baddeleyite-type hafnium oxide, Re<sub>Hf</sub>, overall spin moment 0 μB when the defect charge is +3, 1 μB when it is +2; r²SCAN (remark: such values missed their lab check); lattice relaxation energy in charge state +3, starting from the relaxed structure of charge state +2 0.75 eV; dimensionless Huang–Rhys coupling constant S for the defect relaxing in charge state +3 from its charge +2 geometry 16; effective mode energy in charge state +3, one-dimensional +3/+2 configuration coordinate 36 meV; lattice relaxation energy in charge state +2, starting from the relaxed structure of charge state +3 0.82 eV; dimensionless Huang–Rhys coupling constant S for the defect relaxing in charge state +2 from its charge +3 geometry 18; effective mode energy in charge state +2, one-dimensional +3/+2 configuration coordinate 36 meV
alpha-quartz silica, Re<sub>Si</sub>, overall spin moment 1 μB when the defect charge is +2, 2 μB when it is +1; HSE (remark: such values missed their lab check); lattice relaxation energy in charge state +2, starting from the relaxed structure of charge state +1 1.26 eV; dimensionless Huang–Rhys coupling constant S for the defect relaxing in charge state +2 from its charge +1 geometry 29; effective mode energy in charge state +2, one-dimensional +2/+1 configuration coordinate 36 meV; lattice relaxation energy in charge state +1, starting from the relaxed structure of charge state +2 1.29 eV; dimensionless Huang–Rhys coupling constant S for the defect relaxing in charge state +1 from its charge +2 geometry 27; effective mode energy in charge state +1, one-dimensional +2/+1 configuration coordinate 40 meV
β-silicon nitride (space group P6<sub>3</sub>/m), S<sub>N</sub>, N sublattice position coordinated by 3 Si atoms, mean separation 1.73 Å, total spin magnetization 1 μB (charge state 0), 0 μB (charge state -1); DD-r²SCAN (remark: one charge is never the lowest (negative U); such values missed their lab check); lattice relaxation energy in charge state 0, starting from the relaxed structure of charge state -1 1.32 eV; dimensionless Huang–Rhys coupling constant S for the defect relaxing in charge state 0 from its charge -1 geometry 28; effective mode energy in charge state 0, one-dimensional 0/-1 configuration coordinate 43 meV; lattice relaxation energy in charge state -1, starting from the relaxed structure of charge state 0 1.43 eV; dimensionless Huang–Rhys coupling constant S for the defect relaxing in charge state -1 from its charge 0 geometry 27; effective mode energy in charge state -1, one-dimensional 0/-1 configuration coordinate 48 meV
diamond cubic Si (space group Fd-3m), vacancy of Si next to interstitial Li, net spin 2 μB at charge +1 and 3 μB at charge 0; HISS (remark: the spin is unsure; such values missed their lab check); lattice relaxation energy in charge state +1, starting from the relaxed structure of charge state 0 0.16 eV; dimensionless Huang–Rhys coupling constant S for the defect relaxing in charge state +1 from its charge 0 geometry 8.5; effective mode energy in charge state +1, one-dimensional +1/0 configuration coordinate 18 meV; lattice relaxation energy in charge state 0, starting from the relaxed structure of charge state +1 0.17 eV; dimensionless Huang–Rhys coupling constant S for the defect relaxing in charge state 0 from its charge +1 geometry 7.5; effective mode energy in charge state 0, one-dimensional +1/0 configuration coordinate 22 meV